Calculated properties

| compound | space group | case | functional | remark | result |
|---|---|---|---|---|---|
| Ba4Y3LuO10 | Cm | -2% biaxial strain in the (010) plane | r2SCAN meta-GGA | without LO-TO splitting | highest zone-center phonon frequency 697 cm-1 |
| monoclinic Ra4SO3 | C2/m | - | HSE06 hybrid DFT | - | calculated band gap 2.25 eV |
| Sn2GeSi5 | Cmm2 | - | PET-OMAD-S (machine-learned potential) | - | shear modulus (Hill average) 33.93 GPa; Young's modulus (Hill average) 87.46 GPa; Poisson's ratio (Hill average) 0.289; Vickers hardness (empirical estimate) 5.123 GPa; longitudinal speed of sound in a polycrystal 5.362 km/s; transverse speed of sound in a polycrystal 2.922 km/s |
| A15 Ta3Au | - | - | HSE06 hybrid DFT | without LO-TO splitting | highest zone-center phonon frequency 253 cm-1 |
| orthorhombic MnFeInGa | Pmmm | -3% (010) biaxial strain, out-of-plane dimension fixed | DFT (PBEsol) | without LO-TO splitting | highest zone-center phonon frequency 277 cm-1 |
| cubic MgHfF6 | Fm-3m | - | DFT-LDA | - | shear modulus (Hill average) 40.61 GPa; Young's modulus (Hill average) 106.3 GPa; elastic constant C11 246.5 GPa; elastic constant C12 16.12 GPa; elastic constant C44 16.58 GPa |
| monoclinic Ti10CdIn | C2/m | -3% uniaxial deformation along [100] | HSE12 | - | density of states within about 0.4 eV of the Fermi level 0.636 states/eV per atom |
| V4Ga2CN | P-3m1 | - | r2SCAN meta-GGA | - | volume 11.6 Å³/atom |